* reaction Rh(EtCp)(chd)* → Rh(chd)* + (EtCp)* on Rh(111) precovered with 7.6 CO per nm², 1.57 nm² cell, chd: 1,3-cyclohexadiene: r²SCAN+rVV10//rev-vdW-DF2 (remark: the same calculation in rev-vdW-DF2 missed its lab check on clean surfaces' barriers; a lower path may have been missed; DFT didn't follow the whole path; the slab's lower magnetic state isn't used) activation energy from the adsorbed reactant 0.27 eV
* amorphous oxide of In and Zn in the atomic ratio 2:1, O atom (bonded to 2 In and 1 Zn; 3.33 Å from the defect) at an O vacancy (charge +2; the missing O was bonded to 2 In and 2 Zn; nearest metals Zn at 2.0 Å, In at 2.2 Å, Zn at 2.3 Å, In at 2.4 Å and In at 3.6 Å): HSE06 on r²SCAN geometries (remark: such values missed their lab check; a learned potential made the glass; includes a lasting rearrangement of the glass) ¹⁷O quadrupolar coupling constant C_Q 4.76 MHz
* single-layer SnS2 stacked on polar single-layer CuGaP2Se6, √3×√3 on 1×1 cells, rotated by 30°, the polar layer strained to fit, the polar layer's dipole towards SnS2, which lies on its side with the Cu: r²SCAN+rVV10 (remark: not checked against measurements) valence band maximum relative to the vacuum above, at Γ in the supercell's folded zone -5.786 eV, projected weight of the highest-energy valence band state on layer 1 from the bottom 100 %, projected weight of the highest-energy valence band state on layer 2 from the bottom 0.00 %, conduction band minimum relative to the vacuum above, at M in the supercell's folded zone -5.140 eV, contribution of layer 1 from the bottom to the conduction band minimum 5 %, contribution of layer 2 from the bottom to the conduction band minimum 95 %
* Si0.5Ge0.5(100)-(2×1), with one Cl on each dimer atom, etch step (*Si)2(*SiCl)GeCl + HCl(g) → (*Si)(*SiCl)GeCl2 + *SiH (HCl breaking the Ge-Si back bond), at the Ge that starts bonded to Cl at 2.16, Si at 2.40, Si at 2.41 and Si at 2.46 Å, whose 2.41 Å bond breaks, 1.22 nm² cell: transition-state theory on HSE06-D3(BJ)//r²SCAN+rVV10 with a ωB97M-V cluster correction (remark: r2SCAN+rVV10 missed its lab check on barriers; a lower path may exist; one random arrangement of the alloy) log10 of the reaction rate per free site in s⁻¹ from the gas phase at 1 Torr and 25 °C -32.2, log10 of the reaction rate per free site in s⁻¹ from the gas phase at 1 Torr and 250 °C -17.1, log10 of the reaction rate per free site in s⁻¹ from the gas phase at 1 Torr and 600 °C -8.9, log base 10 of the per-second reaction rate constant of the adsorbed species at 25 °C -25.6
* Hf (space group P63/mmc), Ag_Hf center: DFT-r2SCAN Ag magnetic moment 0 μ_B, relaxation volume ΔV_rel -5.5 Å^3, shortest Ag-Hf interatomic distance 3.11 Å
* Al(C2H5)F2 on the Al-terminated (110) surface of D0₂₃ ZrAl3: optB88-vdW//rev-vdW-DF2 (remark: the same calculation in rev-vdW-DF2 missed its lab check on binding energies) ΔG_ads (harmonic approximation, 200 °C, 10 Pa) -0.73 eV, ΔG_ads (harmonic approximation, 300 °C, 10 Pa) -0.45 eV, ΔG_ads (harmonic approximation, 400 °C, 10 Pa) -0.17 eV
* reaction Si3H8* → SiH3SiHSiH3* + H* on Si-terminated MnP-type RhSi(011) (axes b < a < c) precovered with 4.4 PF3 per nm², 1.58 nm² cell: rev-vdW-DF2 TS Si···H distance (bond cleavage) 1.92 Å, imaginary frequency of the transition state (magnitude, rigid slab) 146 cm-1, net Bader charge of the adsorbate at the transition state 0.15 e, ZPE(TS) − ZPE(reactant state) -0.01 eV
* F interstitial in amorphous In-Ga-Zn-O (In:Ga:Zn = 2:2:1), charge -1, as a fluoride ion, with F bonded to In at 2.19 Å, In at 2.23 Å, In at 2.46 Å: DFT-r2SCAN (remark: a learned potential made the glass) highest local vibrational mode frequency of the defect (harmonic, frozen host) 414 cm-1, Bader partial charge on that fluorine -0.81 e
* zircon-type HfSiO4, V_Si–P_Si pair, charge 0, spin 1/2, about C1 symmetry, nucleus: O with 1 O at 1.31 Å, part of the defect and with the most spin: DFT-HSE06 isotropic ¹⁷O hyperfine constant A_iso -59.7 MHz, anisotropic ¹⁷O hyperfine coupling constant b (A∥ = a + 2b) -117 MHz, ¹⁷O quadrupole coupling constant 19.1 MHz, η_Q 0.55, atomic spin population (Voronoi partitioning) 0.676 electrons, atomic s spin population ρ_s (PAW sphere) 0.012 electrons
* ZrHfO4 (space group Pc), Y_Hf–W_Hf pair, polar orthorhombic phase, Hf and Zr in alternate (001) planes, charge 0, spin 1/2, about C1 symmetry, nucleus: O with 1 W at 1.89 Å, 1 Zr at 2.21 Å and 1 Y at 2.35 Å, 1.89 Å from the atom with the most spin: DD-PBE0 on HSE06 geometries isotropic ¹⁷O hyperfine constant A_iso -0.63 MHz, anisotropic ¹⁷O hyperfine coupling constant b (A∥ = a + 2b) -11.3 MHz, ¹⁷O quadrupole coupling constant 3.79 MHz, atomic spin population (Voronoi partitioning) 0.069 electrons
* an extra Cl atom in amorphous Ru80P20, in one cell, at the highest saddle of the easiest endless path, with nearby atoms Ru 2.25, Ru 2.27, Ru 2.29, Ru 2.37 Å away, without zero-point energy: PBEsol on rescaled r²SCAN geometries (remark: not checked against measurements; for H in metallic glasses such barriers are mostly above the measured ones; a learned potential made the glass) energy barrier to permeation per permeating atom measured from gas-phase Cl2 3.38 eV
* the reaction Ru(C2H5)Cp(CO)2* → Ru(CH3CH)Cp(CO)2* + H* on Ru(10-15) precovered with 1.8 (Cp) per nm², 1.69 nm² cell: optB88-vdW//rev-vdW-DF2 (remark: the same calculation in rev-vdW-DF2 missed its lab check on clean surfaces' barriers; the barrier may be far too high, as the path may not begin at the reactant's lowest pose; it binds differently on the clean surface) transition-state energy relative to that on the clean surface, both referenced to the gas phase -0.04 eV
* SiH2(NHtBu)2 adsorbed on bare wurtzite ZnO(10-10), coverage 0.54 per nm², intact: r²SCAN+rVV10 (remark: at best metastable, as a reacted form is lower in r2SCAN+rVV10) shortest N_ads–Zn_surf bond distance 1.96 Å, shortest Si_ads–O_surf bond distance 1.69 Å, largest Δd(Si-N) on adsorption 0.281 Å, largest Δd(C-N) on adsorption 0.040 Å, largest Δd(N-H) on adsorption 0.012 Å
* reaction in water of the H2F3⁻ anion with the silicon nitride model compound Si(NH2)2(OH)-NH2 to break the Si–N bond, 3 further explicit waters, etchant at 1 mol/L, an alternative to the lowest path found, associative path: PBE0-D3(BJ)/SMD//B3LYP-D4 (remark: this method missed its lab check; ωB97M-V's Si-N barriers are far below those from measured etch rates) Gibbs free energy barrier at 25 °C (largest rise from the reactants or any preceding minimum) 31.9 kJ/mol
* amorphous oxide with a metal composition of In:Ga:Zn = 1:2:1, O atom (bonded to 2 In, 1 Ga and 1 Zn; 2.27 Å from the defect) at an O vacancy with one H 2.3 Å away (charge -1; as H on metal; the missing O was bonded to 1 In, 2 Ga and 1 Zn; the metals nearest to the vacant site are Ga at 1.6 Å, In at 1.7 Å, Ga at 2.5 Å, Zn at 2.6 Å and In at 3.7 Å): DFT-r2SCAN (remark: not checked against measurements; a learned potential made the glass; metals trap two of the electrons, and in HSE06 such forms are almost never as stable as charge +1; without the cell's charged background, about 0.2 eV higher per unit of positive charge; with the core hole its sign may differ) O 1s XPS binding energy shift (initial-state approximation) referenced to the mean of all O sites in the defect-free film -0.16 eV, initial-state O 1s core-level shift (CLS) from the same atom's binding energy in the pristine structure -0.40 eV
* Si, Cl_i–C_Si pair, net spin 1 μB at charge 0 and 0 μB at charge -1, in a metastable form at charge -1: DFT-HSE06 (remark: one charge would lose its carrier to a band; such values missed their lab check) emission FWHM at 0 K for hole capture in charge state -1 0.16 eV
* the gas-phase dissociative ionization e⁻ + Cu(nacnac)(SMe2) → Cu(nacnac)⁺ + Me2S + 2 e⁻, nacnac: N,N'-dimethyl-2,4-pentanediiminato: PBE0-D3(BJ)//ωB97X-D3(BJ) (remark: not checked against measurements) 0 K thermochemical threshold energy 7.64 eV
* GaN, Si_Ga–Cd_Ga pair, charge 0, C1 symmetry, local vibrational mode: the 7th highest of 10 found about its light atoms, mostly of atoms other than the defect's Si, in a phonon gap: DFT-r2SCAN (remark: its lab check passed, but had no case like this; the defect has a further local mode, which wasn't calculated) harmonic wavenumber shift Δν for ¹⁵N-for-¹⁴N substitution at one nitrogen atom 1.73 Å from the defect's silicon -9.8 cm-1
* amorphous oxide of Ga and Zn in the atomic ratio 1:5, O atom (bonded to 4 Zn; 3.32 Å from the defect) at an O vacancy (charge 0; the missing O was bonded to 1 Ga and 3 Zn; nearest metals Zn at 1.5 Å, Zn at 1.6 Å, Zn at 1.6 Å, Ga at 2.6 Å and Zn at 3.2 Å): LAK on r²SCAN geometries (remark: such values missed their lab check; a learned potential made the glass) ¹⁷O quadrupolar coupling constant C_Q 1.82 MHz
* CaF2 (space group Fm-3m), Ge migration by the interstitial mechanism, path: the lowest for long-range travel, charge 0: DFT-HSE06 (remark: not checked against measurements) migration energy 0.92 eV, activation volume for migration (positive when the barrier increases with pressure) 0.0 Å^3, dE_m/dε for in-plane biaxial strain, (001) plane (ε > 0 in tension, min. over orientations) -78 meV/%, rate of change of the diffusion barrier with equibiaxial tensile strain in the (001) plane, highest value over orientations 63 meV/%, lower limit over orientations of the slope of hopping barrier versus tensile strain, uniaxial loading along [110] -104 meV/%, max. dE_m/dε over orientations (uniaxial stress ∥ [110], tensile ε > 0) 64 meV/%
* TaCl5 adsorption on OH- and H-covered Ge(100)-2×1, one OH and one H per dimer, all OH on the same side of the row, coverage 0.78 per nm², intact: rev-vdW-DF2//r²SCAN+rVV10 (remark: not checked against measurements; a bond of the surface opens) adsorbate binding energy E_b (more negative = stronger binding) -1.80 eV
* amorphous oxide with a metal composition of In:Ga:Zn = 4:2:3, In atom (with a share of the trapped electrons; neighbours O at 2.08, 2.10, 2.11 and 2.20 Å; nearest metal In at 2.86 Å; 2.07 Å from the defect) at an O vacancy (charge 0; the missing O was bonded to 2 In and 1 Zn; nearest metals In at 1.8 Å, Zn at 2.0 Å, In at 2.1 Å, In at 3.5 Å and Ga at 3.5 Å): HSE06 ΔSCF on r²SCAN geometries (remark: not checked against measurements; a learned potential made the glass) ΔE_B(In 3d) with respect to the pristine-film In average -0.33 eV
* Zr_i in amorphous MoN, relaxed from the largest voids, mean over sites: PBEsol on r²SCAN geometries (remark: not checked against measurements; a learned potential made the glass; the glass settled further at some sites) solution energy with respect to elemental bulk Zr -2.73 eV
* reaction in water of the H2PO4⁻ anion with the silicon nitride model compound Si(OH)F2-NHSiH3 to break the Si–N bond, 3 further explicit waters, etchant at 1 mol/L, associative path: ωB97M-V/SMD//B3LYP-D4 (remark: this method missed its lab check; ωB97M-V's Si-N barriers are far below those from measured etch rates) Gibbs free energy barrier at 25 °C (largest rise from the reactants or any preceding minimum) 21.9 kJ/mol, lg(k/s⁻¹) per bond from Eyring theory at 25 °C and c(etchant) = 1 mol/L 9.0, log10 of the bimolecular Eyring rate constant per bond (L mol⁻¹ s⁻¹, 25 °C, dilute limit) 9.0